First-principles data

When the point defect Ga_Ge in Ge2MoSi2W in Cmmm (1 in 12) is calculated with r²SCAN, the density of states within about 0.4 eV of the Fermi level is 0.168 states/eV per atom.
When the point defect Ta_Nb⁰ in ordered Ta0.75Nb0.25 in Fm-3m (32-atom cell) is calculated with LDA, the density of states within about 0.4 eV of the Fermi level is 1.277 states/eV per atom.
When vanadium at the Ti position (site 2 of 2) in ordered Hf0.5Ti0.5N in P2/m (1 in 6) is calculated with WC, the density of states within about 0.4 eV of the Fermi level is 0.400 states/eV per atom, the spin polarisation near the Fermi level is -0.30 %, the net spin moment of the cell is 1.163 μB and the largest spin moment on one atom is 1.547 μB.
When Hf2Se3Te in P3m1 is calculated with LDA, the density of states within about 0.4 eV of the Fermi level is 0.173 states/eV per atom.
When Ta substituting for Hf (site 1 of 3) in Hf5Al2C3 in R-3m (20% Ta) is calculated with revPBE, the density of states within about 0.4 eV of the Fermi level is 0.308 states/eV per atom.
We ran r2SCAN+D3(BJ) on the point defect Bi_Te in vulcanite CuTe in Pmmn (12.5% Bi) and found that its density of states within about 0.4 eV of the Fermi level is 0.385 states/eV per atom.
When Al2CoRu in Fm-3m is calculated with r2SCAN+rVV10, the density of states within about 0.4 eV of the Fermi level is 0.503 states/eV per atom.
We ran GGA-PBE on the point defect N_C in CRe2 in P63/mmc (1 in 8) and found that its density of states within about 0.4 eV of the Fermi level is 0.261 states/eV per atom.